When the (100) surface of In2AlSb3 (I-4m2) (4.6 Å film) is calculated with DFT (PBE), the electron affinity is 3.8 eV.
We ran HSE06 hybrid DFT on a two-dimensional (2D) nanosheet of Bi2Sb2S3Te3 (Cm, #8) (2-layer stack) (remark: doubtful: the run may have ended in a false, metastable or unconverged electronic or spin state) and found that its electron affinity is 4.8 eV.
We ran HSE06 hybrid DFT on a two-dimensional (2D) nanosheet of PbBi2Se4 (R-3m, #166) (2-layer stack) and found that its electron affinity is 5.0 eV.
When a two-dimensional (2D) nanosheet of 1T-tin(IV) sulfide (2-layer stack) is calculated with HSE06@PBE, the electron affinity is 5.0 eV. Experiment gives SnS2 (P-3m1) an electron affinity of 4.24 eV.